According to transition-state theory on rev-vdW-DF2//r2SCAN+rVV10, the reaction Ru(chd)(CO)3 → Ru(chd)(CO)2* + CO* (Ru(chd)(CO)3 = tricarbonyl(1,3-cyclohexadiene)ruthenium) at a full inhibitor layer of acetic acid (bound by AcOH → C2H3O2* + ½ H2; 7.6 per nm²) on bare Ru(0001) (1.57 nm² cell, gas at 10 Pa) (remark: not checked against measurements; a surface atom is drawn up, over an unknown barrier; from a constrained structure, not a true saddle; the final products' energy is unknown; the inhibitors move aside, over an unknown barrier; the top may be a constrained point on the way into the layer; with estimated vibrations) has a base-10 logarithm of the per-site net rate in s⁻¹ at 150 °C, assuming no competing reactions of -48.4, a base-10 logarithm of the per-site net rate in s⁻¹ at 250 °C, assuming no competing reactions of -39.9 and a base-10 logarithm of the per-site net rate in s⁻¹ at 350 °C, assuming no competing reactions of -34.1.
According to RPBE ΔSCF on r2SCAN+rVV10 geometries, a surface Si atom (bonded to 4 Ni and Si, and to Zn of the adsorbate; 0.2 Å above the adsorbate-free surface's top heavy atom; one of 2 alike) beside reacted ZnMe2 (split into CH3Zn (on Ni and Si) and CH3 (on Si)) on clean NiSi(010) surface (indexed in Pnma with b as the shortest axis) (adsorbed at an areal density of 0.89/nm²) (remark: its lab check passed, but had no case like this; the thin slab distorts; the surface is metastable, as it has a lower form; other products may be lower) has a Si 2p3/2 binding energy (referenced to the Fermi level, calibrated to one measured line) of 98.99 eV and a ΔE_B(Si 2p3/2) relative to the substrate line of -0.69 eV.